According to HSE06 (relaxed in HSE06), a molecule of O2 occupying an interstice of an amorphous InGaZnO4 network quenched at 3 kelvin per picosecond (located by a void, where at net charge 0 it sits as triplet molecular O2, one end forming a 2.43 Å Zn–O bond and the other O free of metal bonds) (remark: a learned potential made the glass; not checked against measurements, and a related check on crystals missed; one site in one model; includes a lasting rearrangement of the glass) has a transition level (−2/0) below E_c of 0.68 eV and an acceptor level (−1/0) below E_c of 0.75 eV.